Compound & Symmetry & Theory & Result \\
\hline
Ni2ZnAl & Fm-3m & r2SCAN meta-GGA & shear modulus G 52 GPa; Young's modulus of elasticity 141 GPa \\
Sr7MnTaW7O32 & P1 & r²SCAN+U+rVV10 & theoretical bandgap 1.60 eV \\
CuMnO3 & P-1 & r²SCAN+U & mass per unit volume 5.71 g/cc; energy relative to the most stable decomposition products 11 meV per atom \\
Dy5Tm3Ir2In2 & F-43m & r2SCAN meta-GGA & bulk modulus B 72 GPa \\
Cu3Al & I4/mmm & r2SCAN meta-GGA & net magnetic moment μ 0.00 Bohr magnetons per atom \\
NaAgMoO4 & Imma & r2SCAN meta-GGA & mass per unit volume 4.98 g/cc; energy relative to the most stable decomposition products -1 meV per atom; cohesive energy of the solid 4.77 eV atom⁻¹ \\
CaEr4Sb4Te & I4/mmm & r2SCAN meta-GGA & volume per atom 29.5 Å³/atom \\
Y5Bi18IrO36 & P-3 & r2SCAN meta-GGA & mass per unit volume 8.10 g/cc; energy relative to the most stable decomposition products 85 meV per atom; cohesive energy of the solid 4.59 eV atom⁻¹ \\